Calculated properties

## α-quartz SiO2(10-10) with 7.6 vicinal silanols per nm², etch step (*O)3SiF + Cl2(g) → (*O)2SiClF + *OCl (Cl2 breaking the Si-O back bond), 1.31 nm² cell
r2SCAN+rVV10 results
remark: the reference surface relaxed to a lower form
calculated E_gap (thin slab, incl. surface states, before reaction): 6.22 eV
calculated band gap of the thin slab at the transition state, including surface states: 0.78 eV
calculated energy gap Eg of the thin slab with its surface states after reaction, before product desorption: 3.84 eV